DFT results

Task: estimate the r2SCAN+rVV10 result for CrSeCl (space group #156).
Answer: net magnetization 1.00 Bohr magnetons per atom

Q: What does DFT (r2SCAN) give for GaNiSc4 (space group #15)?
A: The net magnetization is 0.31 Bohr magnetons per atom.

Task: estimate the DFT (r2SCAN) result for CoNi3Pt (space group P21/m).
Answer: net magnetization 0.94 Bohr magnetons per atom

Task: estimate the r2SCAN+U result for RaLa3Ni2O8 (space group Amm2).
Answer: net magnetization 0.21 Bohr magnetons per atom

Task: estimate the r2SCAN+U result for Mo2CrLiO8 (space group #2).
Answer: net magnetization 0.00 Bohr magnetons per atom

Q: What does DFT (r2SCAN) give for TiCr2In2S6 (space group #12)?
A: The net magnetization is 0.00 Bohr magnetons per atom.

Task: estimate the DFT (r2SCAN) result for SnAlTi2 (space group #123).
Answer: net magnetization 0.00 Bohr magnetons per atom

Task: estimate the DFT (r2SCAN) result for Sc5MgAl3 (space group P63/mcm).
Answer: net magnetization 0.14 Bohr magnetons per atom

Q: What does DFT (r2SCAN) give for RuCs2F8 (space group #12)?
A: The net magnetization is 0.36 Bohr magnetons per atom.

Task: estimate the r2SCAN+U+rVV10 result for VTaBr6 (space group #162).
Answer: net magnetization 0.00 Bohr magnetons per atom

Q: What does DFT (r2SCAN) give for V2Sc2Ge2C (space group #139)?
A: The net magnetization is 0.00 Bohr magnetons per atom.

Task: estimate the DFT (r2SCAN) result for Ca3Ni7Cu2 (space group R-3m).
Answer: net magnetization 0.12 Bohr magnetons per atom